First-principles data

PBEsol predicts that SnZr3 in Pmmn, #59 has a phonon-limited resistivity at 300 K of 88.8 μΩ cm.